compound; symmetry; method; remark; undoped Seebeck coefficient (c, 300 K) [μV/K]; undoped Seebeck coefficient (c, 600 K) [μV/K]; undoped Seebeck coefficient (c, 900 K) [μV/K]
AgCuS; Cmcm; r2SCAN + SOC; The undoped crystal's own electrons and holes change the coefficient by 10 μV/K or more up to 10¹⁹ per cm³ at 600 K and up to 10²⁰ at 900 K, and the second set's often at heavier doping and lower temperature too. Those values, of which some even have their sign reversed, hang on the gap, and on giving electrons and holes the same relaxation time. r2SCAN usually makes a gap too narrow. HSE06 gives these bands a gap of 1.03 eV; -634; -446; -379